Q: What does r²SCAN+rVV10 give for a Cl atom (in Cl3MoO; bonded to Mo, and to 2 Rh of the surface) of the adsorbed product of the step MoOCl4 → MoOCl3* + Cl* on pristine Rh(111) (adsorbed at a surface density of 1.01 × 10¹⁴ per cm²) (remark: the product may have lower forms)?
A: The internuclear distance of the chlorine-molybdenum bond is 2.63 Å, the minimum Cl–Rh bond distance to the substrate is 2.47 Å, the length of the longest bond from chlorine to surface rhodium is 2.53 Å and the Δz above the uppermost heavy atom of the adsorbate-free surface is 2.1 Å.